Within r2SCAN-D4//ωB97X-D3(BJ), gaseous Ir(OH)4F2 (remark: strong spin-orbit coupling is left out) is found to have a ΔE(doublet − quartet) of 21.3 kJ mol⁻¹.